TiPtS$_{2}$Se$_{2}$ (Cm) / HSE03 / computed E$_{g}$ (direct) 1.143 eV
TiSn$_{3}$O$_{8}$ (Immm) / r²SCAN+D3(BJ) / energy of mixing ΔE$_{mix}$ (reference states: SnO$_{2}$ and TiO$_{2}$, both in space group P42/mnm) 24.72 meV atom⁻¹